DFT results

## Si/Ti-terminated C54-TiSi₂(131) with one Si atom 0.5 Å below the surface replaced by Cl, a < b < c setting, Cl relaxes off-site
rev-vdW-DF2 results
remark: this method missed its lab check on pure metals; metastable, as the impurity lies lower away from the site
substitution energy (Cl taken from gaseous HCl minus ½ H2, Si returned to solid Si): 0.31 eV
segregation energy (from the like site 4.6 Å deep, negative if this site is favored): -1.24 eV

## molybdenum incorporated at one Si lattice site 2.5 Å beneath the Si-terminated (112) surface of MoSi₂ (tetragonal)
RPBE on rescaled rev-vdW-DF2 geometries results
remark: the same calculation in rev-vdW-DF2 missed its lab check on pure metals
substitution energy (Mo taken from solid Mo, Si returned to solid Si): 1.87 eV
segregation energy (from the like site 4.4 Å deep, negative if this site is favored): -0.31 eV